Calculated properties

Within HSE06@PBE, GaBNAs in P-6m2 (+1% uniaxial strain along [11-20]) is found to have a theoretical band gap of 1.03 eV.

GeSi2N4 in Pm was studied in HSE06@PBE, where its theoretical band gap equals 4.97 eV.

A 2D slab of TiTaS2Te2 (-1% biaxial strain in its plane) was studied in DFT (PBEsol), where its theoretical band gap equals 0.00 eV.

Within DFT-LDA, ordered GeS0.125Se0.875 in Cm (-1.5% uniaxial strain along [010]) (remark: doubtful: the k-points may have missed a band edge, or a crossing of bands) is found to have a theoretical band gap of 0.68 eV.

BaSrFeBiO6 in F-43m was studied in TPSS (remark: not the ground state), where its theoretical band gap equals 0.00 eV.

Within r²SCAN+rVV10, Ta2N2PI in Pc is found to have a theoretical band gap of 0.00 eV.

Within DFT (PBE), LaVO3 in Pnma (-0.5% biaxial strain in the (001) plane) is found to have a theoretical band gap of 0.00 eV. Experiment gives unstrained LaVO3 (Pnma) an optical gap of 1.0 eV (indirect absorption edge, approximate).

InLi7O4 in Pmmm was studied in TPSS, where its theoretical band gap equals 0.00 eV.